Relaxed structures from a DFT study of the aqueous cleavage of the Ti-O bond of Ti(OH)3-OTi(OH)3 (a cluster model of TiO2) by HF; 6 further explicit waters

They can include metastable forms and fragments. Learned potentials proposed many of the starting structures.

The reactants' complex (1 F, 19 H, 13 O and 2 Ti atoms, singlet), relaxed in B3LYP-D4 in a continuum of water:
35
pbc="F F F"
O -0.834 0.562 -1.931
Ti 0.624 1.513 -1.186
O 0.202 3.231 -0.884
O 2.043 1.451 -2.306
O 0.946 0.608 0.332
Ti 1.556 -0.995 0.963
O 3.272 -1.227 0.406
O 1.417 -1.053 2.756
O 0.504 -2.311 0.226
F -2.03 1.417 1.884
O -1.192 3.824 1.303
O -2.566 0.036 -0.002
O 0.382 -1.892 -2.455
O -2.119 -2.369 0.808
O -0.757 0.117 3.789
O 3.026 -1.101 -2.361
H -1.302 0.926 -2.7
H -0.326 3.516 -0.078
H 2.518 0.586 -2.413
H 3.379 -1.244 -0.577
H 0.627 -0.618 3.195
H 0.448 -2.31 -0.766
H -2.254 -2.432 1.767
H -1.552 2.93 1.547
H -1.97 4.376 1.131
H -1.921 0.218 -0.755
H -2.315 0.674 0.828
H -0.061 -2.459 -3.104
H -0.146 -1.061 -2.402
H -2.417 -0.928 0.31
H -1.135 -2.421 0.675
H -1.226 0.631 3.08
H -0.56 0.762 4.485
H 2.136 -1.501 -2.511
H 3.602 -1.455 -3.055

The products' complex (1 F, 19 H, 13 O and 2 Ti atoms, singlet), relaxed in B3LYP-D4 in a continuum of water:
35
pbc="F F F"
O 3.152 0.813 -0.657
Ti 2.722 -0.788 0.244
O 1.661 -1.883 -0.884
O 4.258 -1.681 0.749
O 1.743 -0.374 1.569
Ti -1.882 -1.204 0.394
O -3.271 -0.414 0.006
O -0.731 0.287 1.146
O -1.965 -1.688 2.441
F -2.175 -3.018 0.127
O -0.786 -1.15 -1.294
O -0.905 2.708 0.203
O 1.198 2.432 -1.556
O -3.041 1.947 -1.407
O 0.424 -1.721 3.496
O -0.82 0.987 -2.776
H 3.858 0.775 -1.323
H 2.082 -2.335 -1.632
H 4.48 -1.909 1.665
H -3.273 1.124 -0.916
H 1.94 1.855 -1.225
H -2.404 -2.53 2.647
H -0.078 1.535 -2.425
H -0.787 -0.317 -1.875
H 0.178 -1.451 -1.185
H -1.694 2.621 -0.377
H -0.136 2.717 -0.415
H 1.619 3.193 -1.983
H -0.804 1.232 0.785
H -3.878 2.354 -1.677
H -1.054 -1.721 2.891
H 0.768 -2.625 3.566
H 0.992 -1.275 2.811
H 0.245 0.084 1.306
H -1.635 1.42 -2.437

An intermediate (1 F, 19 H, 13 O and 2 Ti atoms, singlet), relaxed in B3LYP-D4 in a continuum of water:
35
pbc="F F F"
O -1.356 1.427 2.794
Ti -0.522 0.104 1.824
O 1.285 0.139 2.103
O -1.088 -1.558 2.193
O -0.791 0.499 0.063
Ti 0.025 1.175 -1.429
O 0.806 -0.782 -1.841
O 1.816 1.626 -1.303
O -0.918 0.941 -2.974
F -0.523 2.929 -1.145
O 2.296 2.498 1.317
O 2.186 -1.706 0.281
O -0.046 -3.399 0.559
O -3.101 -0.897 -0.825
O -0.211 3.733 1.552
O -1.213 -2.57 -1.832
H -1.631 1.353 3.722
H 1.739 1.009 1.893
H -0.766 -2.317 1.616
H 0.085 -1.46 -1.938
H 2.516 1.054 -1.656
H -0.622 0.374 -3.704
H 2.242 2.254 0.365
H 1.474 3.024 1.464
H 1.394 -1.122 -1.115
H 3.139 -1.878 0.291
H 2.009 -1.043 0.994
H 0.823 -2.95 0.471
H -0.489 -3.225 -0.302
H -2.393 -0.312 -0.478
H -3.568 -0.357 -1.48
H -0.43 3.539 0.62
H -0.681 3.041 2.062
H -2.004 -2.032 -1.57
H -1.482 -3.111 -2.59

An intermediate (1 F, 19 H, 13 O and 2 Ti atoms, singlet), relaxed in B3LYP-D4 in a continuum of water:
35
pbc="F F F"
O -1.171 2.784 -0.91
Ti 0.26 1.576 -1.054
O 1.509 2.612 -0.102
O 1.136 1.375 -2.645
O 0.356 0.208 0.123
Ti 0.765 -0.597 1.713
O 2.081 -1.731 1.012
O 2.268 1.027 1.888
O -0.712 -1.753 1.717
F 1.247 -0.882 3.501
O 1.818 -2.77 -1.491
O 0.561 -1.239 -3.346
O -2.6 1.64 1.2
O -2.646 -0.885 0.034
O -1.306 0.279 -2.048
O -0.475 0.973 2.647
H -2.164 2.143 0.474
H 1.858 3.462 -0.411
H 1.082 0.496 -3.089
H 2.584 -2.306 1.61
H 2.088 1.735 1.206
H -0.962 -2.226 2.526
H 0.551 -1.724 -4.184
H 1.906 -2.387 -0.58
H 1.354 -3.611 -1.363
H 1.021 -1.825 -2.687
H 2.282 1.474 2.748
H -2.79 0.764 0.792
H -1.811 2.813 -1.639
H -1.991 -1.3 0.655
H -3.372 -1.518 -0.065
H -1.833 -0.198 -1.359
H -0.834 -0.414 -2.565
H -1.299 1.235 2.137
H -0.762 0.771 3.551

An intermediate (1 F, 19 H, 13 O and 2 Ti atoms, singlet), relaxed in B3LYP-D4 in a continuum of water:
35
pbc="F F F"
O -1.127 1.898 -1.071
Ti 0.422 0.859 -1.411
O -0.781 -0.737 -2.377
O 0.741 1.397 -3.166
O 0.162 -0.241 0.067
Ti 0.856 -1.118 1.48
O 2.241 -1.93 0.482
O 2.26 0.619 1.688
O -0.438 -2.479 1.478
F 1.579 -1.574 3.17
O 2.036 -0.635 -1.835
O 1.693 1.948 -0.543
O -1.151 2.459 1.605
O -2.173 -2.181 -0.561
O -3.378 0.377 -0.314
O -0.389 0.17 2.71
H -1.186 2.313 0.626
H -1.313 -1.298 -1.752
H 0.939 0.85 -3.94
H 3.079 -2.158 0.912
H 2.137 1.216 0.895
H -0.426 -3.181 2.146
H 2.371 2.411 -1.059
H 2.868 -0.26 -2.161
H 2.257 -1.151 -1.009
H -1.383 -0.451 -3.08
H 2.094 1.171 2.467
H -2.058 2.688 1.861
H -1.342 2.624 -1.677
H -2.622 -3.007 -0.793
H -1.578 -2.389 0.208
H -2.612 0.923 -0.592
H -3.041 -0.541 -0.36
H -0.054 0.366 3.598
H -0.684 1.042 2.309

The products' complex (1 F, 19 H, 13 O and 2 Ti atoms, singlet), relaxed in B3LYP-D4 in a continuum of water:
35
pbc="F F F"
O 2.791 1.279 -1.133
Ti 2.609 -0.496 -0.543
O 1.57 -1.459 -1.796
O 4.261 -1.283 -0.307
O 1.667 -0.475 0.88
Ti -2.099 -0.246 -0.318
O -2.962 0.98 -1.003
O -0.554 0.965 0.443
O -0.647 -1.942 0.7
F -3.105 -1.769 -0.67
O -0.891 -0.592 -1.972
O 0.479 2.749 -1.209
O -2.872 -0.162 1.619
O -1.324 1.827 -3.148
O 1.141 -0.355 3.51
O -1.511 -0.849 3.716
H 3.45 1.476 -1.818
H 1.949 -1.659 -2.667
H 4.58 -1.662 0.526
H -2.109 1.785 -2.562
H -3.316 0.665 1.867
H -0.568 -2.708 0.112
H -1.582 -1.803 3.869
H -0.878 0.178 -2.588
H 0.051 -0.948 -1.899
H -0.016 2.539 -2.029
H 1.34 2.268 -1.279
H -2.312 -0.446 2.42
H -0.243 1.702 -0.165
H -1.654 2.045 -4.032
H 0.268 -1.586 0.795
H 1.355 0.541 3.811
H 1.386 -0.372 2.547
H 0.282 0.482 0.687
H -0.535 -0.669 3.633

The reactants' complex (1 F, 19 H, 13 O and 2 Ti atoms, singlet), relaxed in B3LYP-D4 in a continuum of water:
35
pbc="F F F"
O -1.785 0.742 -2.132
Ti -0.158 1.416 -1.529
O -0.28 3.16 -1.123
O 1.089 1.172 -2.82
O 0.308 0.477 -0.05
Ti 1.623 -0.261 0.93
O 3.191 -0.258 0.024
O 1.816 0.632 2.485
O 1.05 -2.023 1.21
F -2.359 0.038 2.131
O -0.563 1.803 3.076
O -0.521 3.993 1.402
O -1.886 -1.907 -1.557
O -1.666 -1.999 1.133
O 0.742 -2.867 -1.493
O 2.526 -1.108 -2.497
H -2.619 1.206 -1.954
H -0.398 3.49 -0.183
H 1.641 0.345 -2.812
H 3.138 -0.559 -0.92
H 1.002 1.094 2.825
H 1.463 -2.612 1.863
H -1.334 4.498 1.555
H -1.231 1.147 2.764
H -0.797 1.998 3.997
H -0.575 3.223 2.019
H -2.039 -0.872 1.669
H -2.61 -2.356 -2.017
H -1.928 -0.954 -1.829
H -1.825 -1.976 0.151
H -0.68 -2.072 1.226
H 0.894 -2.733 -0.533
H -0.182 -2.558 -1.626
H 1.871 -1.803 -2.209
H 3.082 -1.517 -3.177

The reactants' complex (1 F, 19 H, 13 O and 2 Ti atoms, singlet), relaxed in B3LYP-D4 in a continuum of water:
35
pbc="F F F"
O -1.625 1.545 -0.353
Ti 0.172 0.542 -1.241
O 1.07 2.107 -0.688
O -1.408 -0.751 -1.818
O 0.459 -0.39 0.188
Ti 0.792 -0.618 2.082
O 2.526 -1.107 1.851
O 0.802 -0.349 3.913
O -0.128 -2.272 2.055
F -3.123 1.113 -2.327
O -0.683 1.664 -3
O 1.448 -0.228 -2.367
O -1.276 0.402 2.187
O 3.487 -1.157 -0.72
O 1.264 1.551 1.919
O -2.045 -2.412 0.146
H -1.492 2.493 -0.195
H 0.825 2.984 -1.021
H -2.223 -0.244 -2.084
H 2.9 -1.163 0.932
H 0.183 0.192 4.424
H -0.411 -2.641 2.906
H -2.112 -3.335 -0.139
H -1.677 1.574 -2.972
H -0.401 1.334 -3.867
H 1.682 0.182 -3.214
H -2.389 1.467 -1.012
H -1.971 -0.231 2.424
H -1.539 0.765 1.312
H 3.728 -2.048 -1.017
H 2.788 -0.856 -1.349
H 1.271 1.88 0.976
H 2.113 1.803 2.31
H -1.34 -2.401 0.849
H -1.667 -1.393 -1.091

The reactants' complex (1 F, 19 H, 13 O and 2 Ti atoms, singlet), relaxed in B3LYP-D4 in a continuum of water:
35
pbc="F F F"
O 1.351 0.557 2.707
Ti 0.07 -0.654 2.016
O -0.684 -1.131 3.647
O -1.473 1.006 2.073
O 0.263 0.057 0.242
Ti -0.041 1.058 -1.151
O -1.472 -0.303 -2.117
O 2.745 2.295 1.215
O 1.203 2.385 -1.01
F -1.273 -2.65 -1.212
O 1.11 -2.132 1.716
O -1.585 1.93 -0.466
O 1.299 -0.244 -2.276
O 1.284 -2.622 -1.046
O -1.669 -1.7 1.12
O -0.359 1.973 -3.195
H 1.37 -1.159 -1.881
H -1.455 -0.738 4.081
H -2.352 0.732 2.376
H -2.389 -0.026 -1.972
H 2.241 1.675 1.81
H 1.788 2.394 -0.204
H -1.675 2.885 -0.601
H 1.284 -2.391 0.782
H 1.38 0.697 3.665
H -1.412 -1.262 -1.795
H 2.765 3.14 1.688
H 1.115 -0.362 -3.221
H 1.705 -3.396 -1.449
H 0.295 -2.752 -1.144
H -1.607 1.408 1.17
H -1.524 -2.114 0.213
H -2 -2.408 1.692
H -0.69 1.394 -3.9
H 0.391 2.458 -3.574
